DFT results

At the PET-OMAD-S (machine-learned potential) level, ZrSiC$_2$ in P6$_3$mc, No. 186 ((0001)-plane biaxial strain: +0.75%) shows a ΔE vs. the undeformed cell of 1.351 meV per atom and an average in-plane normal stress (+ tensile, − compressive) of 2.172 GPa.

According to PET-OMat-S+D3(BJ) (machine-learned potential), InI in Cmcm, No. 63 (ε_[010] = +0.8%, uniaxial) has a ΔE vs. the undeformed cell of 0.216 meV per atom and a uniaxial normal stress (compression negative) of 0.234 GPa.

According to r²SCAN, NaFeF$_3$ in Cmcm, No. 63 has a net spin moment of 0.00 Bohr magnetons per atom.

At the r²SCAN level, MgLa$_2$O$_4$ in I4/mmm, No. 139 shows a lattice parameter a of 3.888 Å, a c lattice constant of 12.52 Å, a calculated density of 6.423 g cm⁻³, a mean nearest-neighbor separation of 2.132 Å, a minimum first-shell distance around O of 1.944 Å and a maximum first-shell bond length around oxygen of 2.328 Å.